First-principles data

[HSE06] 4H-SiC, complex of the carbon self-interstitial and the carbon self-interstitial, 4H polytype, charge +1, spin 1/2, about Cs symmetry, nucleus: C with 2 C at 1.32 to 1.43 Å and 2 Si at 1.81 to 2.06 Å, part of the defect, 1.32 Å from the atom with the most spin: smallest-magnitude principal value of the ¹³C hyperfine tensor = 15.3 MHz, ¹³C hyperfine tensor eigenvalue with the second-largest absolute value = -36.3 MHz, ¹³C hyperfine principal value A_zz (largest in magnitude) = -42.3 MHz, core-polarization correction to the ¹³C Fermi-contact hyperfine coupling = -18.2 MHz
[HSE06] C (Fd-3m), Cu on C's site, charge -1, spin 1, about C2v symmetry, nucleus: C with 3 C at 1.50 Å and 1 Cu at 1.81 Å, 1.81 Å from the atom with the most spin, mean of 2 alike: smallest-magnitude principal value of the ¹³C hyperfine tensor = 25.4 MHz, ¹³C hyperfine tensor eigenvalue with the second-largest absolute value = 26.5 MHz, ¹³C hyperfine principal value A_zz (largest in magnitude) = 89.8 MHz, core-polarization correction to the ¹³C Fermi-contact hyperfine coupling = -24.9 MHz
[HSE06] α-quartz SiO₂, complex of carbon substituting for silicon and carbon substituting for silicon, charge +1, spin 1/2, about C1 symmetry, nucleus: C with 3 O at 1.27 to 1.28 Å, part of the defect, 3.99 Å from the atom with the most spin: smallest-magnitude principal value of the ¹³C hyperfine tensor = -0.29 MHz, ¹³C hyperfine tensor eigenvalue with the second-largest absolute value = -0.30 MHz, ¹³C hyperfine principal value A_zz (largest in magnitude) = 0.58 MHz, core-polarization correction to the ¹³C Fermi-contact hyperfine coupling = 0.00 MHz